HISS gives missing O atom near the interface of amorphous La2O3 with amorphous SiO2 (0.5 Å from interface 1 in a-La2O3, coordinated by 2 La and 1 Si, E_F at the a-La2O3 VBM, chemical potential referenced to O2 molecules) (remark: one site in one model; not checked against measurements) an E_f (q = 0) of 5.87 eV.